optB88-vdW gives the point defect Va_Hg[0] in Pd5HgP (P4/mmm) (28-atom cell, from the pure elements) (remark: doubtful: it includes the strain energy of another functional's geometry) a ΔE_f of 1.79 eV.
HSE06 gives Nb3W4Mo (P4/mmm) a DOS near E_F (about ±0.4 eV) of 0.452 states/eV per atom.
HSE06 gives the (001) surface of TiCuSb (I4/mmm) (20.1 Å film) a theoretical band gap of 0.00 eV.
r2SCAN predicts that the point defect Va_Ti[0] (site 1 of 4) in Ti8CN3 (P-4m2) (24-atom cell, from the pure elements) has a ΔE_f of 3.86 eV.